{"formula": "orthorhombic Sr2Rh2CuGe3", "sg": "Amm2, No. 38", "xc": "r2SCAN", "shortest Cu–Ge distance [Å]": 2.40, "shortest Rh–Ge distance [Å]": 2.47, "shortest Sr–Ge distance [Å]": 3.17, "shortest Sr–Cu distance [Å]": 3.23}
{"formula": "NpPuTe6", "sg": "Amm2", "xc": "r²SCAN+rVV10", "closest Te–Te contact distance [Å]": 3.09, "shortest Pu–Te distance [Å]": 3.20, "shortest Np–Te distance [Å]": 3.21}
{"formula": "rhombohedral C9H27Si3Sn", "sg": "R32, No. 155", "xc": "r²SCAN+rVV10", "shortest C–H distance [Å]": 1.09, "shortest Si–C distance [Å]": 1.88, "shortest Sn–Si distance [Å]": 2.59}
{"formula": "orthorhombic MgPtZn", "sg": "Imma, No. 74", "xc": "r2SCAN", "closest Zn–Zn contact distance [Å]": 2.48, "shortest Pt–Zn distance [Å]": 2.56, "shortest Mg–Pt distance [Å]": 2.92}
{"formula": "tetragonal K2LiReO4", "sg": "I-4, No. 82", "xc": "r2SCAN", "shortest Re–O distance [Å]": 1.82, "shortest Li–O distance [Å]": 2.01, "shortest K–O distance [Å]": 2.68}
{"formula": "tetragonal Sn4PSe3", "sg": "I4/mmm, No. 139", "xc": "r²SCAN+rVV10", "shortest Sn–P distance [Å]": 2.77, "shortest Sn–Se distance [Å]": 2.92}
{"formula": "GeSi2As4", "sg": "I-42m", "xc": "r2SCAN", "shortest Si–As distance [Å]": 2.40, "shortest Ge–As distance [Å]": 2.46}
{"formula": "orthorhombic YScNi2", "sg": "Amm2, No. 38", "xc": "r2SCAN", "closest Ni–Ni contact distance [Å]": 2.47, "shortest Sc–Ni distance [Å]": 2.67, "shortest Y–Ni distance [Å]": 2.77}
{"formula": "triclinic La2FePtO6", "sg": "P-1, No. 2", "xc": "r²SCAN+U", "shortest Fe–O distance [Å]": 2.00, "shortest Pt–O distance [Å]": 2.02, "shortest La–O distance [Å]": 2.37}
{"formula": "orthorhombic LiTl2CoF6", "sg": "Immm, No. 71", "xc": "r²SCAN+U", "shortest Co–F distance [Å]": 1.92, "shortest Li–F distance [Å]": 2.11, "shortest Tl–F distance [Å]": 2.89}
{"formula": "rhombohedral V2CTe2", "sg": "R-3m, No. 166", "xc": "r²SCAN+rVV10", "shortest V–C distance [Å]": 2.12, "shortest V–Te distance [Å]": 2.71}
{"formula": "hexagonal Sc6CrTe2", "sg": "P-62m, No. 189", "xc": "r2SCAN", "shortest Sc–Cr distance [Å]": 2.71, "shortest Sc–Te distance [Å]": 2.99}
{"formula": "SrNi2P4", "sg": "I4/mmm", "xc": "r2SCAN", "shortest Ni–P distance [Å]": 2.19, "shortest Sr–P distance [Å]": 3.16}
{"formula": "orthorhombic TiNiAl", "sg": "Amm2, No. 38", "xc": "r2SCAN", "closest Ni–Ni contact distance [Å]": 2.37, "shortest Ni–Al distance [Å]": 2.38, "shortest Ti–Ni distance [Å]": 2.69, "closest Ti–Ti contact distance [Å]": 2.73}
{"formula": "monoclinic HfNb2Mo8", "sg": "C2/m, No. 12", "xc": "r2SCAN", "closest Mo–Mo contact distance [Å]": 2.71, "shortest Nb–Mo distance [Å]": 2.72, "shortest Hf–Mo distance [Å]": 2.81}
{"formula": "Cr2ZrS4", "sg": "C2/m", "xc": "r2SCAN", "shortest Cr–S distance [Å]": 2.39, "shortest Zr–S distance [Å]": 2.57}